Within PBEsol, RuMoV2 in P4/mmm is found to have a density of states N(E) averaged over approximately E_F ± 0.2 eV of 0.495 states/eV per atom, a mean carrier speed at the Fermi energy of 4.618 10⁵ m/s, an arithmetic mean of the Voigt and Reuss shear moduli of 119.3 GPa, an E_VRH of 311.0 GPa, an elastic stiffness constant C11 of 410.3 GPa and an elastic stiffness constant C12 of 217.7 GPa.
Within BEEF-vdW, Lu2SiS in R-3m is found to have a density of states N(E) averaged over approximately E_F ± 0.2 eV of 0.249 states/eV per atom and a mean carrier speed at the Fermi energy of 4.780 10⁵ m/s.
Within rev-vdW-DF2, LuB2C2 in I4/mcm is found to have a density of states N(E) averaged over approximately E_F ± 0.2 eV of 0.165 states/eV per atom.
Within AM05, SnNi2MnSc2 in P-3m1 (on the lattice of Sc2MnRu2Sn) is found to have a density of states N(E) averaged over approximately E_F ± 0.2 eV of 0.957 states/eV per atom, a DOS spin polarization near E_F of -35.28 % and a highest spin moment of any atom of 3.486 Bohr magnetons.
Sc2HfCu2 in P-3m1 (on the lattice of Sc2HfIr2) was studied in PBEsol, where its density of states N(E) averaged over approximately E_F ± 0.2 eV equals 1.220 states/eV per atom, its polarization-averaged intraband plasma energy equals 2.575 eV, its intraband plasma frequency ω_p (E ∥ ab) equals 2.672 eV, its intraband plasma frequency ω_p (E ∥ c) equals 2.369 eV, its (ρλ)_avg over directions equals 17.33 10⁻¹⁶ Ω m² and its ρ_0λ along c equals 20.52 10⁻¹⁶ Ω m².
AgY3Mg2 in P4/mmm was studied in HSE06, where its density of states N(E) averaged over approximately E_F ± 0.2 eV equals 0.767 states/eV per atom.
Within PBEsol, tetragonal diplatinum silicide is found to have a density of states N(E) averaged over approximately E_F ± 0.2 eV of 0.250 states/eV per atom, a mean carrier speed at the Fermi energy of 10.47 10⁵ m/s, a polarization-averaged intraband plasma energy of 7.283 eV, an intraband plasma frequency ω_p (E ∥ ab) of 6.086 eV, an intraband plasma frequency ω_p (E ∥ c) of 9.223 eV and a (ρλ)_avg over directions of 10.67 10⁻¹⁶ Ω m².
Within HSE06, MgCuO2 in Cmme (+1.5% uniaxial strain along [010]) is found to have a density of states N(E) averaged over approximately E_F ± 0.2 eV of 0.161 states/eV per atom, a strain energy of 1.636 meV/atom and a uniaxial stress σ (positive in tension) of 3.536 GPa.
Within HSE03, CsCl-type InRh in Pm-3m (-2% biaxial strain in the (001) plane) is found to have a density of states N(E) averaged over approximately E_F ± 0.2 eV of 0.281 states/eV per atom, a mean carrier speed at the Fermi energy of 7.753 10⁵ m/s and an average of the two in-plane principal stresses (tension taken as positive) of 0.397 GPa.
Ti2Mo2Cu in I4/mmm was studied in HSE06, where its density of states N(E) averaged over approximately E_F ± 0.2 eV equals 0.733 states/eV per atom.
ZrCu2As2 in P-3m1 was studied in PBEsol, where its density of states N(E) averaged over approximately E_F ± 0.2 eV equals 0.171 states/eV per atom.
ZnAu2Ba2 in Immm (on the lattice of Ba2Rh2Zn) was studied in PBEsol, where its density of states N(E) averaged over approximately E_F ± 0.2 eV equals 0.539 states/eV per atom, its polarization-averaged intraband plasma energy equals 3.874 eV and its (ρλ)_avg over directions equals 18.11 10⁻¹⁶ Ω m².